Simulation summary

## SmAuSn [P63mc], electrons
r2SCAN+SOC results
remark: The undoped crystal's own electrons and holes change the coefficient by 10 μV/K or more up to 10²¹ per cm³ at 300 K, up to 10²¹ at 600 K and up to 10²¹ at 900 K, and the second set's often at heavier doping and lower temperature too. Those values hang on the overlap, and on giving electrons and holes the same relaxation time. r2SCAN can close a real gap. In the DFT code and without spin-orbit coupling, HSE06 gives these bands no gap
Seebeck coefficient at 300 K (doping 1e+18 per cm³): -21 μV/K
Seebeck coefficient at 300 K (doping 1e+19 per cm³): -21 μV/K
Seebeck coefficient at 300 K (doping 1e+20 per cm³): -27 μV/K
Seebeck coefficient at 300 K (doping 1e+21 per cm³): -39 μV/K

## β-hafnium nitride iodide, n-type carriers
r2SCAN+SOC results
remark: The undoped crystal's own electrons and holes change the coefficient by 10 μV/K or more up to 10¹⁹ per cm³ at 900 K, and the second set's often at heavier doping and lower temperature too. Those values hang on the gap, and on giving electrons and holes the same relaxation time. r2SCAN usually makes a gap too narrow. HSE06 gives these bands a gap of 1.32 eV
Seebeck coefficient at 300 K (doping 1e+18 per cm³): -593 μV/K
Seebeck coefficient at 300 K (doping 1e+19 per cm³): -394 μV/K
Seebeck coefficient at 300 K (doping 1e+20 per cm³): -196 μV/K
Seebeck coefficient at 300 K (doping 1e+21 per cm³): -36 μV/K

## MgPtF6 [R-3], p-type conduction
HSE06+SOC results
remark: The holes are so heavy that they may hop rather than move in bands, which the calculation assumes
Seebeck coefficient at 300 K (doping 1e+18 per cm³): 846 μV/K
Seebeck coefficient at 300 K (doping 1e+19 per cm³): 647 μV/K
Seebeck coefficient at 300 K (doping 1e+20 per cm³): 448 μV/K
Seebeck coefficient at 300 K (doping 1e+21 per cm³): 248 μV/K

## Sr3SeS2 [Immm], p-type conduction
HSE06+SOC results
Seebeck coefficient at 300 K (doping 1e+18 per cm³): 488 μV/K
Seebeck coefficient at 300 K (doping 1e+19 per cm³): 297 μV/K
Seebeck coefficient at 300 K (doping 1e+20 per cm³): 140 μV/K
Seebeck coefficient at 300 K (doping 1e+21 per cm³): 50 μV/K

## magnesium zirconate (MgZrO3) [R-3], n-type carriers
r2SCAN+SOC results
Seebeck coefficient at 300 K (doping 1e+18 per cm³): -797 μV/K
Seebeck coefficient at 300 K (doping 1e+19 per cm³): -599 μV/K
Seebeck coefficient at 300 K (doping 1e+20 per cm³): -400 μV/K
Seebeck coefficient at 300 K (doping 1e+21 per cm³): -201 μV/K

## ordered AlSb0.5P0.5 [I-42d], p-type conduction
HSE06+SOC results
Seebeck coefficient at 300 K (doping 1e+18 per cm³): 457 μV/K
Seebeck coefficient at 300 K (doping 1e+19 per cm³): 274 μV/K
Seebeck coefficient at 300 K (doping 1e+20 per cm³): 142 μV/K
Seebeck coefficient at 300 K (doping 1e+21 per cm³): 55 μV/K

## TiGeTe4 [Cmc21], electrons
r2SCAN+SOC results
remark: The undoped crystal's own electrons and holes change the coefficient by 10 μV/K or more up to 10¹⁸ per cm³ at 300 K, up to 10¹⁹ at 600 K and up to 10²⁰ at 900 K, and the second set's often at heavier doping and lower temperature too. Those values, of which some even have their sign reversed, hang on the gap, and on giving electrons and holes the same relaxation time. r2SCAN usually makes a gap too narrow. HSE06 gives these bands a gap of 0.61 eV
Seebeck coefficient at 300 K (doping 1e+18 per cm³): -485 μV/K
Seebeck coefficient at 300 K (doping 1e+19 per cm³): -327 μV/K
Seebeck coefficient at 300 K (doping 1e+20 per cm³): -153 μV/K
Seebeck coefficient at 300 K (doping 1e+21 per cm³): -34 μV/K

## TbAuSn [P63mc], n-type carriers
HSE06 results
Seebeck coefficient at 300 K (doping 1e+18 per cm³): -14 μV/K
Seebeck coefficient at 300 K (doping 1e+19 per cm³): -15 μV/K
Seebeck coefficient at 300 K (doping 1e+20 per cm³): -16 μV/K
Seebeck coefficient at 300 K (doping 1e+21 per cm³): -23 μV/K

## Zn3SeS2 [Cc], n-type carriers
r2SCAN+SOC results
Seebeck coefficient at 300 K (doping 1e+18 per cm³): -270 μV/K
Seebeck coefficient at 300 K (doping 1e+19 per cm³): -104 μV/K
Seebeck coefficient at 300 K (doping 1e+20 per cm³): -27 μV/K